DFT results

LiLa2LuSi2O8F2 [P-1] was studied in r2SCAN meta-GGA, where its shear modulus of elasticity equals 47 GPa and its Young's modulus equals 118 GPa.
In the lab, Bi4GeTe7 (P-3m1) shows a formation enthalpy of -191 kJ/mol. Bi4GeTe7 [P-3m1] was studied in r2SCAN+rVV10, where its ΔHf equals -0.23 eV atom⁻¹.
Within r2SCAN meta-GGA, Pd2PtS [No. 63] is found to have a total magnetic moment per atom of 0.00 Bohr magnetons per atom.
Ti6C5 [C2/m] was studied in r2SCAN meta-GGA, where its atomic volume equals 11.1 Å³/atom.
Ge3TeSe2 [P3m1] was studied in r2SCAN+D4, where its total magnetic moment per atom equals 0.00 Bohr magnetons per atom.
The (10-1) surface of Y4Ga2O9 [P21/c] was studied in r2SCAN meta-GGA (remark: on (10−1), with the saddle 0.05 eV below the gas), where its dissociative adsorption barrier of gas-phase H2 (r2SCAN) equals 0 eV.
Within r2SCAN+rVV10, Ba2TaAs3 [Cmcm] is found to have a shear modulus of elasticity of 26 GPa and a Young's modulus of 67 GPa.
Within an estimate of Ce³⁺'s light (r2SCAN+U ΔSCF and a learned potential's force constants), Li2SrCaGa2N4 [No. 14] is found to have a Ce(III) luminescence Stokes shift (est.) of 0.23 eV and an estimated PL linewidth of each Ce(III) doublet component at T = 300 K of 203 meV.